Computed values

formula & case & theory & remark & result \\
\hline
a free-standing (011) film of 5 cation layers cut from polar orthorhombic (Pmn21) HfO2 & indexed on a 3.4 × 5.1 × 3.8 Å cell, in-plane lattice relaxed, with areas as cut, bare, faces named by its polarization as cut & r²SCAN+rVV10 & not checked against measurements; the film left that phase as it relaxed, and what it became depends on the search & mean bond length of O bound to 2 cations (at the polarization's positive face) 1.97 Å; mean Bader charge of O bound to 2 cations (at the polarization's positive face) -1.21 e; mean bond length of O bound to 3 cations (at the polarization's positive face) 2.12 Å; mean Bader charge of O bound to 3 cations (at the polarization's positive face) -1.32 e; mean bond length of O bound to 4 cations (at the polarization's positive face) 2.17 Å; mean Bader charge of O bound to 4 cations (at the polarization's positive face) -1.35 e \\
freestanding (110)-oriented monoclinic Hf₀.₅Zr₀.₅O₂ (P21/c) thin film with a thickness of 10 cation layers & plane-by-plane Hf/Zr ordering, uncovered surfaces & r²SCAN+rVV10 & not checked against measurements & mean bond length of O bound to 2 cations (at the face with the lower vacuum level) 1.99 Å; mean Bader charge of O bound to 2 cations (at the face with the lower vacuum level) -1.24 e; mean bond length of O bound to 3 cations (at the face with the lower vacuum level) 2.11 Å; mean Bader charge of O bound to 3 cations (at the face with the lower vacuum level) -1.31 e \\